DFT results

## Y₆IrI₁₀ in P-1, 193Ir Mössbauer spectrum
r2SCAN+rVV10 results
quadrupole splitting (Ir): 7.56 mm/s
field gradient Vzz (Ir): 49.0 ×10²¹ V/m²
field gradient's asymmetry (Ir): 0.05